Simulation summary

[r2SCAN with HSE06 band edges] tin(IV) sulfite in P2_1/c, monoclinic, Ga-on-Sn substitution (Ga_{Sn}), in the growth that favours it most (remark: further charges may be stable): defect formation energy E^f for a mid-gap Fermi level = 0.86 eV